{"formula": "Hf-Ni-Al compound Hf2NiAl", "sg": "No. 25", "xc": "PET-OMat-S (machine-learned potential)", "average volume per atom [Å3/atom]": 18}